Compound  Space group  Case  Functional  E(ε) − E(0) [meV atom⁻¹]  Mean in-plane stress σ∥ (positive = tensile) [GPa]
MgGeN2  I-42d  -3.6% biaxial strain in the (110) plane  WC  26.08  -9.447
palmierite-type Ba3Nb2O8  -  (0001)-plane biaxial strain: -1.6%  r2SCAN meta-GGA  2.877  -1.690
In2GaAlN4  P-42m  -2% biaxial strain in the (001) plane  GFN1-xTB (tight binding)  4.086  -2.277
Ge3Si2Sn  No. 156  (0001)-plane biaxial strain: -1.5%  GFN1-xTB (tight binding)  5.082  -2.152